DFT results

Formula	Symmetry	Case	Method	Computed VBM–CBM gap [eV]	observed
ordered Ga₀.₆₂₅Al₀.₃₇₅Sb	No. 38	-	PBEsol	0.5	-
HfScIr₂	No. 131	-	MS-B86bl	0.0	-
Ba2LaNbO6	C2/m	-3% uniaxial strain along [010]	HSE06	4.6	-
V₃B₂	No. 127	under biaxial strain of +0.8% in the (001) plane	PBEsol	0.0	unstrained V3B2 (P4/mbm): band gap 0 eV (metallic, no gap)
CH₃Cl	No. 36	under an applied pressure of 3 GPa	HSE06+D3	7.4	-
Al4N2PAs	Cm	on the lattice of Ga4N2PAs	HSE06	0.0	-
La₂NiHgO₆	No. 148	-	HSE06	1.8	-
AgPAsN	No. 24	-	r²SCAN	0.0	-
SnPt₄S₁₀	No. 12	under an applied pressure of 3 GPa	HSE06+D3(BJ)	0.9	-
Ta₂Au	No. 69	-	OFR2	0.0	-
CaZrN₂	No. 141	-	HSE06	0.9	-
TiRhCoSn	No. 160	-	PBEsol+DMFT	0.0	-
Zn2PtO4	Cmmm	-	HSE06	3.1	-
ordered NbMo₂.₅W₂.₅	No. 13	+1% biaxial strain in (001), no Poisson relaxation	HSE06	0.0	-
C9H11ClN2O	P-1	-	HSE06+D3	3.9	-
MoCu₂	No. 139	-	HSE06	0.0	-